Computed values

MnLaSbTe (Pmmn) by r²SCAN+rVV10 => net moment 0.00 μB/atom
ReN2 (P-6m2) by r2SCAN => net moment 0.00 μB/atom
Al2MgSiN4 (Pc) by HSE06 => net moment 0.00 μB/atom
Ni7O8 (C2/m) by r²SCAN+U => net moment 0.00 μB/atom